r2SCAN+D3(BJ) run on orthorhombic Nb2WVS8 [Pmm2, no. 25], neutral vanadium antisite on the niobium site (site 2 of 2), simulation box of 24 atoms finished: largest local magnetic moment (spin contribution) = 1.341 Bohr magnetons
HSEsol run on manganese disulfide (MnS2), Fe(Mn) in a sheet, 14.3% Fe-doped (remark: doubtful: the moment doesn't fit the electron count, so bands are partly filled on this k-mesh) finished: calculated widest gap in the density of states around EF = 0.686 eV, calculated E_LUMO − E_HOMO = 0.000 eV, net spin magnetisation per cell = 19 Bohr magnetons, largest local magnetic moment (spin contribution) = 3.414 Bohr magnetons
r2SCAN meta-GGA run on (010)-oriented orthorhombic ZrRhGe surface [Pnma, no. 62], t_film = 6.0 Å finished: nearest-neighbor distance averaged over all atoms = 2.600 angstrom, film thickness (nucleus to nucleus) = 4.529 angstrom, shortest interatomic distance = 2.502 angstrom
DFT (PBEsol) run on tetragonal CuZr2Sb3 [P-4m2, no. 115] finished: density of states within about 0.4 eV of the Fermi energy = 0.565 states/eV per atom
r2SCAN meta-GGA run on orthorhombic PbSn2S2Se [Cmc2_1, no. 36] (remark: doubtful: it includes the strain energy of another functional's geometry) finished: heat of formation = -0.48 eV per atom
r2SCAN meta-GGA run on (001)-oriented tetragonal MgIr2O6 surface [P4_2/mnm, no. 136], t_film = 9.3 Å finished: work function = 5.87 eV
PBEsol0 run on K2TlFeO4 [I-4] (remark: not the ground state) finished: calculated energy band gap = 2.64 eV
PET-OMat-S (machine-learned potential) run on tetragonal VPd5Au2 [I4/mmm, no. 139] finished: elastic stiffness constant C44 = 70.17 GPa, ν_VRH = 0.351, polycrystalline longitudinal elastic wave velocity vl = 4.213 km s⁻¹, speed of sound (shear waves, polycrystal) = 2.019 km s⁻¹, Debye temperature from elastic constants = 270.2 K
r2SCAN+D3(BJ) run on rhombohedral Ga2SeS [R3m, no. 160], free-standing 2D crystal, 2 monolayers finished: calculated energy band gap = 2.16 eV
r2SCAN+rVV10 run on hexagonal Y5Sb3 [P6_3/mcm, no. 193] finished: density of states within about 0.4 eV of the Fermi energy = 0.711 states/eV per atom
MACE-MPA-0 (machine-learned potential) run on tetragonal Ga2Al3Sb5 [I-4m2, no. 119], V(Ga)^0, 30-atom simulation cell, with respect to the elemental phases finished: defect formation enthalpy ΔHf = 1.61 eV
SCAN+rVV10 run on rhombohedral Ni3Zn3Ga [R-3m, no. 166], Si(Ga), sublattice concentration 1/4 finished: density of states within about 0.4 eV of the Fermi energy = 0.440 states/eV per atom
DFT (PBEsol) run on trigonal plutonium trihydride (PuH3) [P-3m1, no. 164], Zr(Pu), sublattice concentration 1/12 finished: density of states within about 0.4 eV of the Fermi energy = 1.054 states/eV per atom, spin polarisation in the vicinity of the Fermi level = 8.02 %, net spin magnetisation per cell = 4.543 Bohr magnetons, largest local magnetic moment (spin contribution) = 4.046 Bohr magnetons
r2SCAN meta-GGA run on MgTaIr2 [P4/mmm], neutral Ta-on-Ir antisite, 32-atom cell, from the pure elements finished: defect formation enthalpy ΔHf = 2.32 eV
HSEsol run on orthorhombic Hf4Ni4BiSb3 [Fmm2, no. 42] finished: calculated energy band gap = 0.00 eV
HSE06 hybrid DFT run on (010)-oriented orthorhombic ScAlGe surface [Cmcm, no. 63], t_film = 9.8 Å (remark: doubtful: it includes the strain energy of another functional's geometry) finished: surface energy per unit area = 1.35 J/m^2
r2SCAN meta-GGA run on tetragonal Ti4Pd5Zn [P4/mmm, no. 123], Au(Pd) (site 3 of 3), sublattice concentration 1/20 finished: substitution energy E_sub = 0.47 eV
DFT (PBEsol) run on orthorhombic Ta3Cr2Mn [Cmmm, no. 65] finished: heat of formation = -0.11 eV per atom
DFT (PBEsol) run on triclinic zinc metatitanate (ZnTiO3) [P-1, no. 2], V(O)^0 (4-fold site), 30-atom simulation cell, with respect to the elemental phases finished: defect formation enthalpy ΔHf = 4.59 eV
r2SCAN meta-GGA run on In4AlAs3Sb2 [R3m], Bi substituting for Sb (next to 4 In), 1 in 8 finished: lattice constant a = 4.389 angstrom, cell parameter along the c axis = 54.09 angstrom, average nearest-neighbor distance at the 4-coordinate dopant site = 2.833 angstrom, relative change in volume per atom = 0.464 %
r2SCAN meta-GGA run on rhombohedral Pb7S6Se [R-3, no. 148], V(S)^0, simulation box of 28 atoms finished: mean radial displacement of the defect's first coordination shell (positive outward) = -0.036 angstrom, largest displacement of a host atom = 0.101 angstrom
TM run on cubic MoNi3 [Pm-3n, no. 223], Mo(Ni)^0, 32-site supercell, μ_Ni at the Ni-rich limit (remark: doubtful: it includes the strain energy of another functional's geometry) finished: defect formation enthalpy ΔHf = 1.60 eV
DFT (PBEsol) run on Ti3Ag3S8 [R-3m], neutral S vacancy (next to 1 Ag and 3 Ti), 28-atom cell, from the pure elements finished: defect formation enthalpy ΔHf = 2.84 eV
r2SCAN meta-GGA run on La2CrIr3P4 [P-4m2], neutral La vacancy, 30-atom cell (remark: not the ground state) finished: mean radial displacement of the defect's first coordination shell (positive outward) = -0.019 angstrom, largest displacement of a host atom = 0.107 angstrom